Computed values

Ac4SbBr5 (C2/m) | r²SCAN+rVV10 | closest Ac–Br contact distance: 3.13 Å | closest Ac–Sb contact distance: 3.18 Å
Pd14AuIn (Amm2) | r2SCAN | minimum Pd–Pd interatomic distance: 2.77 Å | closest Pd–Au contact distance: 2.78 Å | closest Pd–In contact distance: 2.78 Å